(Al$_2$O$_3$)$_{0.32}$(La$_2$O$_3$)$_{0.242}$(HfO$_2$)$_{0.438}$ glass by r²SCAN+rVV10 (remark: a learned potential made the glass) → ρ 6.176 g cm⁻³, Young's modulus 117 GPa, average cation coordination number 5.76, mean nearest-neighbour bond distance 2.156 Å, formation energy per atom -3.56 eV atom⁻¹
(ZrO$_2$)$_{0.919}$(La$_2$O$_3$)$_{0.081}$ glass by r²SCAN (remark: a learned potential made the glass) → static relative permittivity ε$_r$ 23.3
amorphous Ge26Se43Te31 by r²SCAN (remark: a learned potential made the glass) → static relative permittivity ε$_r$ 11.7
amorphous Si67Na33 oxide by r²SCAN+rVV10 (remark: a learned potential made the glass) → ρ 2.375 g cm⁻³, Young's modulus 52.5 GPa, average cation coordination number 4.30, mean nearest-neighbour bond distance 1.924 Å, formation energy per atom -2.81 eV atom⁻¹
amorphous Hf34Y27Si21Sr18 oxide by r²SCAN+rVV10 (remark: a learned potential made the glass) → ρ 5.994 g cm⁻³, Young's modulus 92.6 GPa, average cation coordination number 5.91, mean nearest-neighbour bond distance 2.196 Å, formation energy per atom -3.56 eV atom⁻¹
(SnO$_2$)$_{0.77}$(ZnO)$_{0.23}$ glass by r²SCAN with HSE06's shift (remark: a learned potential made the glass) → refractive index (633 nm) 2.080
(La$_2$O$_3$)$_{0.52}$(Y$_2$O$_3$)$_{0.33}$(Sc$_2$O$_3$)$_{0.15}$ glass by r²SCAN+rVV10 (remark: a learned potential made the glass) → ρ 5.657 g cm⁻³, Young's modulus 93.5 GPa, average cation coordination number 6.24, mean nearest-neighbour bond distance 2.353 Å, formation energy per atom -3.73 eV atom⁻¹
amorphous Hf47Al43Si10 oxynitride with 50% N by r²SCAN with HSE06's shift (remark: a learned potential made the glass) → computed band gap energy by the Tauc method 3.56 eV, refractive index (633 nm) 2.182
Fe$_{44}$Co$_{18}$Cr$_8$B$_{30}$ glass by r²SCAN (remark: a learned potential made the glass) → ρ 7.251 g cm⁻³, mean coordination number 12.0, mean nearest-neighbour bond distance 2.400 Å, formation energy per atom -0.00102 eV atom⁻¹
Ge$_{29}$Sb$_{12}$Te$_{34.2}$Se$_{24.8}$ glass by r²SCAN+D3 (remark: a learned potential made the glass) → formation energy per atom -0.0479 eV atom⁻¹
amorphous Zr58Al42 oxynitride with 6% N by r²SCAN+rVV10 (remark: a learned potential made the glass) → ρ 4.704 g cm⁻³, Young's modulus 143 GPa, average cation coordination number 5.62, mean nearest-neighbour bond distance 2.030 Å, formation energy per atom -3.34 eV atom⁻¹
(WO$_3$)$_{0.21}$(TeO$_2$)$_{0.79}$ glass by r²SCAN+rVV10 (remark: a learned potential made the glass) → ρ 5.869 g cm⁻³, Young's modulus 44.1 GPa, average cation coordination number 4.36, mean nearest-neighbour bond distance 1.943 Å, formation energy per atom -1.39 eV atom⁻¹
Ge$_{25}$Te$_{75}$ glass (at.%) by r²SCAN with HSE06's shift (remark: a learned potential made the glass) → refractive index (1550 nm) 4.587
(La$_2$O$_3$)$_{0.307}$(SiO$_2$)$_{0.418}$(HfO$_2$)$_{0.275}$ glass by r²SCAN (remark: a learned potential made the glass) → static relative permittivity ε$_r$ 16.1
amorphous Al70Hf30 oxynitride with 40% N by r²SCAN with HSE06's shift (remark: a learned potential made the glass) → computed band gap energy by the Tauc method 4.04 eV, refractive index (633 nm) 2.036
Ge$_{33}$Te$_{10.7}$Se$_{56.3}$ glass by r²SCAN+D3 (remark: a learned potential made the glass) → computed band gap (tail states excluded) 1.47 eV
amorphous Si58Ca16Ti15B11 oxide by r²SCAN with HSE06's shift (remark: a learned potential made the glass) → computed band gap energy by the Tauc method 4.67 eV, refractive index (633 nm) 1.609
Si$_{0.77}$Y$_{0.23}$O$_{0.597}$N$_{0.859}$ glass by r²SCAN (remark: a learned potential made the glass) → static relative permittivity ε$_r$ 10.2
(ZnO)$_{0.402}$(SnO$_2$)$_{0.31}$(In$_2$O$_3$)$_{0.149}$(SiO$_2$)$_{0.138}$ glass by r²SCAN (remark: a learned potential made the glass) → static relative permittivity ε$_r$ 13.9
Co$_{56}$Y$_{24}$B$_{20}$ glass by r²SCAN (remark: a learned potential made the glass) → ρ 6.616 g cm⁻³, mean coordination number 11.2, mean nearest-neighbour bond distance 2.648 Å, formation energy per atom -0.0869 eV atom⁻¹
Ge$_5$Si$_{11}$As$_{27}$Te$_{46.7}$Se$_{10.3}$ glass by r²SCAN+D3 (remark: a learned potential made the glass) → formation energy per atom 0.0254 eV atom⁻¹
Ge$_{40}$Si$_7$Sb$_{10}$Se$_{43}$ glass by a learned potential → ρ 4.594 g cm⁻³, number density n 35.86 atoms/nm³, mean coordination number 3.107
(In$_2$O$_3$)$_{0.835}$(HfO$_2$)$_{0.165}$ glass by r²SCAN with HSE06's shift (remark: a learned potential made the glass) → refractive index (633 nm) 2.135
Hf$_{0.64}$Si$_{0.27}$Zr$_{0.09}$O$_{1.825}$N$_{0.117}$ glass by r²SCAN+rVV10 (remark: a learned potential made the glass) → ρ 7.083 g cm⁻³, Young's modulus 121 GPa, average cation coordination number 5.56, mean nearest-neighbour bond distance 2.016 Å, formation energy per atom -3.35 eV atom⁻¹